Compound & Space group & Case & Method & Lattice thermal conductivity along the a axis within a single 100 nm grain [W/(m·K)] & b-axis lattice thermal conductivity of a single 100 nm grain [W/(m·K)] & Single-grain lattice thermal conductivity κ$_{l}$ (c axis, 100 nm grain) [W/(m·K)] \\
\hline
CaAg$_{2}$V$_{4}$O$_{12}$ & P4/nbm & calculated at 300 K & r2SCAN & 1.5 & 1.5 & 1.6 \\
Pa$_{2}$N$_{3}$Cl & C2/m & calculated at 600 K & r2SCAN+rVV10 & 0.52 & 4.0 & 2.9 \\